Calculated properties

Formula, Symmetry, System, Theory, Result
Pd9InSb2, P-3m1, -, r²SCAN, DOS within ~0.4 eV of E_F 0.367 states/eV per atom
orthorhombic CuAsSe, No. 62, -, r²SCAN, DOS within ~0.4 eV of E_F 0.128 states/eV per atom
cubic titanium nitride Ti4N, No. 221, -, LDA, DOS within ~0.4 eV of E_F 1.019 states/eV per atom
In2Ga2PSbN2, Pm, -, PBEsol+D3(BJ), DOS within ~0.4 eV of E_F 0.124 states/eV per atom
monoclinic La2Gd2ON3, No. 6, -, r²SCAN, DOS within ~0.4 eV of E_F 0.200 states/eV per atom; spin polarisation near the Fermi level -2.22 %; polycrystalline shear modulus in the Voigt-Reuss-Hill approximation 85.54 GPa; Young's modulus (Voigt–Reuss–Hill average) 214.2 GPa; highest Γ-point phonon frequency of the simulation cell 484.8 cm⁻¹; maximum local spin moment 6.983 Bohr magnetons
D022 TiAl3, I4/mmm, -, PBEsol+SOC, DOS within ~0.4 eV of E_F 0.462 states/eV per atom
monoclinic Ir-Rh-Pt-Al compound IrRhPt4Al4, No. 12, -, PBEsol, "DOS within ~0.4 eV of E_F 0.236 states/eV per atom; polycrystalline shear modulus in the Voigt-Reuss-Hill approximation 82.49 GPa; Young's modulus (Voigt–Reuss–Hill average) 217.1 GPa; highest Γ-point phonon frequency of the simulation cell 405.4 cm⁻¹; energy of mixing ΔE_mix (reference states: RhPt2Al2 and IrPt2Al2, both in space group P-3m1) 0.215 meV atom⁻¹; polycrystalline Poisson's ratio ν (Hill average) 0.316"
WTiZrSnS8, P-1, -, AM05, DOS within ~0.4 eV of E_F 0.359 states/eV per atom
monoclinic Au-Mn-Cu compound Au4MnCu, No. 10, -, PBEsol+SOC, DOS within ~0.4 eV of E_F 0.403 states/eV per atom; maximum local spin moment 3.891 Bohr magnetons; magnitude of the largest atomic orbital magnetic moment 0.016 Bohr magnetons
monoclinic ordered HfS1.25Te0.75, No. 6, under uniaxial strain of -0.8% in the [100] direction, r²SCAN+D3(BJ), DOS within ~0.4 eV of E_F 0.112 states/eV per atom; total energy per atom referenced to zero strain 0.577 meV atom⁻¹; stress along the uniaxial loading direction (positive for tension) -0.878 GPa
hexagonal Ta-Ni-Al compound Ta2NiAl3, No. 194, -, LDA, DOS within ~0.4 eV of E_F 0.436 states/eV per atom
Cu3In2GaTe6, Cm, -, r²SCAN, "DOS within ~0.4 eV of E_F 0.138 states/eV per atom; polycrystalline shear modulus in the Voigt-Reuss-Hill approximation 20.23 GPa; Young's modulus (Voigt–Reuss–Hill average) 53.29 GPa; highest Γ-point phonon frequency of the simulation cell 223.5 cm⁻¹; energy of mixing ΔE_mix (reference states: CuGaTe2 and CuInTe2, both in space group R3m) 0.349 meV atom⁻¹; polycrystalline Poisson's ratio ν (Hill average) 0.317"